Simulation summary

When tetragonal ordered Mg₀.₇₅Zn₀.₂₅Pt₃ [P4/mmm, no. 123] is calculated with r²SCAN, the bulk modulus K is 212 GPa.

We ran r²SCAN on orthorhombic GaInSr₂S₅ [Cmc2₁, no. 36] and found that its bulk modulus K is 50 GPa.

We ran r2SCAN+rVV10 on rhombohedral In₄MgAgSe₈ [R3m, no. 160] and found that its bulk modulus K is 62 GPa.

We ran r²SCAN on rhombohedral Pt₂PdSb₂ [R3̄m, no. 166] and found that its bulk modulus K is 136 GPa.

We ran r²SCAN on cubic Co₅LiS₈ [F4̄3m, no. 216] and found that its bulk modulus K is 98 GPa.

When monoclinic C₂₀H₂₂O₆ [C2, no. 5] is calculated with r2SCAN+rVV10, the bulk modulus K is 15 GPa.

When monoclinic Ce₄B₂N₅ [C2/m, no. 12] is calculated with r²SCAN, the bulk modulus K is 139 GPa.

When tetragonal Ni₃MgLa₂As₄ [P4̄m2, no. 115] is calculated with r²SCAN, the bulk modulus K is 101 GPa.

When cubic Al₄YLa [F4̄3m, no. 216] is calculated with r²SCAN, the bulk modulus K is 75 GPa.

We ran r2SCAN+rVV10 on monoclinic La₃CTe [P2₁/m, no. 11] and found that its bulk modulus K is 54 GPa.

We ran r2SCAN+U on monoclinic CrFe₃Ca₄O₁₀ [P2₁/c, no. 14] and found that its bulk modulus K is 141 GPa.

We ran r2SCAN+rVV10 on orthorhombic SnZnSrSe₄ [Ama2, no. 40] and found that its bulk modulus K is 37 GPa.

We ran r²SCAN on Ni2Zn3 [R-3m] and found that its bulk modulus K is 150 GPa.

We ran r²SCAN on tetragonal Al₃Sc₁₂Y [P4/mmm, no. 123] and found that its bulk modulus K is 60 GPa.

When cubic K₂Zn₂S₃O₁₂ is calculated with r²SCAN, the bulk modulus K is 62 GPa.

When monoclinic Tl₅KBr₆ [C2/m, no. 12] is calculated with r2SCAN+rVV10, the bulk modulus K is 21 GPa.

We ran r²SCAN on Sr2Ag3Zn4Al [P-4m2] and found that its bulk modulus K is 58 GPa.

We ran r²SCAN on tetragonal RhMgLa₂Sr [P4/mmm, no. 123] and found that its bulk modulus K is 40 GPa.

When tetragonal InCu₂Sc₂ [P4/mbm, no. 127] is calculated with r²SCAN, the bulk modulus K is 94 GPa.

When ScPd6Ga [Cmmm] is calculated with r²SCAN, the bulk modulus K is 163 GPa.

When Rb2Bi(ClO4)5 [P-1] is calculated with r²SCAN, the bulk modulus K is 15 GPa.

We ran r²SCAN on TiIr [P4/mmm] and found that its bulk modulus K is 246 GPa.

When monoclinic Fe₃OF₅ [C2/m, no. 12] is calculated with r2SCAN+U, the bulk modulus K is 121 GPa.

When In2TeS5 [P1] is calculated with r2SCAN+rVV10, the bulk modulus K is 22 GPa.

We ran r²SCAN on rhombohedral Co₁₀FeMn₄Si₅ [R3̄m, no. 166] and found that its bulk modulus K is 236 GPa.

When monoclinic MnO₅S [C2/c, no. 15] is calculated with r2SCAN+U, the bulk modulus K is 92 GPa.

When AuCN [P6mm] is calculated with r2SCAN+rVV10, the bulk modulus K is 64 GPa.

When triclinic TiNiO₃ [P1, no. 1] is calculated with r2SCAN+U, the bulk modulus K is 199 GPa.

We ran r²SCAN on orthorhombic InNa₂F₅ [Cmcm, no. 63] and found that its bulk modulus K is 41 GPa.

We ran r²SCAN on orthorhombic Pd₃Nb₂Se₈ [Pbam, no. 55] and found that its bulk modulus K is 25 GPa.

When triclinic C₂₆H₂₂N₂O₁₀S₂ [P1̄, no. 2] is calculated with r2SCAN+rVV10, the bulk modulus K is 18 GPa.

We ran r²SCAN on Sr5Pa3O12 [P-62m] and found that its bulk modulus K is 98 GPa.